Calculated properties

When Cd2 Mg1 O4 Sr1 (Pmn2_1, #31) is calculated with r²SCAN, the electronic contribution to the dielectric constant is 3.84, the lowest optical phonon frequency ω_opt(Γ) is 61 cm-1, the wavenumber of the highest vibrational mode at the Brillouin zone center with TO–LO splitting is 598 cm-1 and the mean polar phonon frequency is 298 cm-1.